Calculated properties

Task: estimate the PBEsol on HSE06 geometries result for the point defect W_Ga in β-Ga2O3 in C2/m, no. 12 (spin-1 defect with charge +1, at the gallium site surrounded by 6 oxygen atoms at an average of 2.00 Å, symmetry close to C1).
Answer: summed spin population Σρ(Ga) 0.12 electrons, summed spin population Σρ(O) 0.48 electrons and summed spin population Σρ(W) 1.40 electrons

Q: What does DD-PBE0 on HSE06 geometries give for Mn_Ga–Li_i in hexagonal GaN (0 charge state, S = 5/2, symmetry close to Cs)?
A: The summed spin population Σρ(Ga) is 0.12 electrons, the summed spin population Σρ(Li) is 0.04 electrons, the summed spin population Σρ(Mn) is 4.49 electrons and the summed spin population Σρ(N) is 0.35 electrons.